Simulation summary

Ag2CdSe4 (silver cadmium selenide) [I41/a, no. 88] | DFT (r2SCAN) | formation energy -0.12 eV per atom
Ta-Nb-Pt compound Ta3Nb3Pt2 [Pmm2, no. 25] | DFT-PBEsol | formation energy -0.43 eV per atom
CsTlK2I4 (cesium thallium potassium iodide) [P2/m, no. 10] | DFT (r2SCAN) | lowest optical phonon at the zone centre (negative if imaginary) 22.22 cm⁻¹
Ag4Sn2SeS3Te2 [P1] | DFT (r2SCAN) | volume 27.9 Å³ per atom
La-Ti-Au-Ga compound LaTiAu2Ga [I-4m2, no. 119] | vdW-DF-cx | volume 21.0 Å³ per atom
PbMgC2O6 [R-3] | BLYP | bulk modulus 77 GPa
YZrC2 [P4/mmm], on the lattice of YZrN2 | r2SCAN+D3(BJ) | density of states within about 0.2 eV of the Fermi level 0.385 states/eV per atom | mean Fermi velocity 6.764 10⁵ m/s | Drude plasma energy (mean over directions) 6.180 eV | Drude plasma energy (in the basal plane) 6.222 eV | Drude plasma energy (along c) 6.094 eV | resistivity times mean free path, ρλ (mean over directions) 9.286 10⁻¹⁶ Ω m²
RhIn2 [I4/mcm] | DFT (r2SCAN) (remark: doubtful) | formation energy -0.42 eV per atom